Simulation summary

Compound & Space group & Method & Calculated E$_{gap}$ [eV] \\
\hline
Rb2GeOS2 & C2/m & DFT-HSE06 & 4.10 \\
MgWB$_4$ & Cmmm & DFT-r2SCAN & 0.00 \\
RbAg$_3$Se$_2$ & C2/m & DFT-HSE06 & 0.82 \\
zinc antimonite (ZnSb$_2$O$_4$) & I222 & DFT-HSE06 & 3.40 \\